DFT results

| Compound | Case | Functional | Remark | Electron barrier (interface that the polarization points away from) [eV] | Electron barrier (interface that the polarization points toward) [eV] | Hole barrier (interface that the polarization points away from) [eV] | Hole barrier (interface that the polarization points toward) [eV] |
|---|---|---|---|---|---|---|---|
| metal-ferroelectric-metal stack of (001)-oriented P4mm KNbO3 and Ag(001) electrodes at zero bias | 17 cation planes thick, ending in NbO2, fcc Ag strained to fit the film, abrupt single-domain model, polarity named as it started | HSE06 band edges on the r2SCAN+rVV10 line-up | this method missed its lab check; the film lost most of its polarization as it relaxed; sensitive to the k-mesh; carriers spilled into the film in r2SCAN+rVV10, so barriers and fields reflect a pinned band edge, not the interface; rough, as the potential in the film isn't linear | -0.25 | -0.20 | 3.12 | 3.07 |
| a shorted capacitor of polar (Pca21) Hf0.5Zr0.5O2 (001) between Ti-ended TiN(111) electrodes | 8 cation planes thick, ordered alloy, rock-salt TiN strained to fit the film, abrupt single-domain model, polarization counted from cubic fluorite, with 1/2 N added for each outermost cation at its top interface, polarized toward the top interface | RPBE on r2SCAN+rVV10 geometries | the same calculation in HSE06 missed its lab check; a band edge is near the Fermi level in r2SCAN+rVV10, so carriers may spill into the film | 0.72 | 0.27 | 3.40 | 3.86 |
| a shorted capacitor of wurtzite AlN (0001) between Re(0001) electrodes | 8 cation planes thick, hcp Re strained to fit the film, abrupt single-domain model | PBEsol on r2SCAN+rVV10 geometries | the same calculation in HSE06 missed its lab check | 2.11 | 2.38 | 2.12 | 1.86 |
| a shorted capacitor of tetragonal (P4mm) PbTiO3 (001) between Pt(001) electrodes | 17 cation planes thick, ending in TiO2, fcc Pt strained to fit the film, abrupt single-domain model, with Zr in place of all the outermost cations at its top interface, polarized away from the top interface | r2SCAN+rVV10 | the same calculation in HSE06 missed its lab check | 0.51 | 0.54 | 1.54 | 1.50 |
| short-circuited metal-insulator-metal stack (metal: Pt(111), insulator: wurtzite Al0.67Sc0.33N(0001)) | 8 cation planes thick, ordered alloy with zigzag chains of the rarer cation, fcc Pt strained to fit the film, abrupt single-domain model, with 2/3 N added for each outermost cation at its top interface, polarized away from the top interface | TASK on r2SCAN+rVV10 geometries | the same calculation in HSE06 missed its lab check; an electrode reconstructed | 2.84 | 2.64 | 1.07 | 1.27 |
| (001)-oriented ferroelectric KNbO3 film (P4mm) sandwiched between short-circuited TiC(001) electrodes | 16 cation planes thick, ending in NbO2 below and KO above, rock-salt TiC strained to fit the film, abrupt single-domain model, polarized toward the top interface | spin-polarized r2SCAN+rVV10 on geometries relaxed without spin | the same calculation in HSE06 missed its lab check; the electrode is strained by up to 8.1%; sensitive to the k-mesh; carriers spilled into the film in r2SCAN+rVV10, so barriers and fields reflect a pinned band edge, not the interface | 0.10 | -0.53 | 1.88 | 2.50 |
| Co(0001)/w-GaN(0001)/Co(0001) junction in short circuit | 8 cation planes thick, hcp Co strained to fit the film, abrupt single-domain model | r2SCAN+rVV10 | the same calculation in HSE06 missed its lab check; an electrode reconstructed; in GaN, electron barriers came out too high and hole barriers too low | 0.74 | 1.32 | 1.56 | 0.98 |
| short-circuited metal-insulator-metal stack (metal: Mo(110), insulator: wurtzite Al0.67Sc0.33N(0001)) | 6 cation layers thick, ordered alloy with zigzag minority-cation chains, bcc Mo strained to match the film, abrupt interfaces, single domain | PBEsol with a finer k-mesh on r2SCAN+rVV10 geometries | the same calculation in HSE06 missed its lab check; the film is so thin that its interfaces distort its middle | 0.69 | 1.15 | 2.10 | 1.64 |